First-principles data

HSE06 gives an N vacancy near the interface of SiO2 on Si3N4 (5.0 Å into the amorphous Si3N4 from interface 2, at a site bonded to 3 Si) (remark: one site in one model; this method missed its lab check) a +1/-1 trap level above the valence band edge of amorphous Si3N4 of 1.48 eV, a (+1/-1) charge transition level below the CBM of amorphous Si3N4 of 2.96 eV, a +1/-1 trap level above the valence band edge of amorphous SiO2 of 3.82 eV and a (+1/-1) charge transition level below the CBM of amorphous SiO2 of 3.65 eV.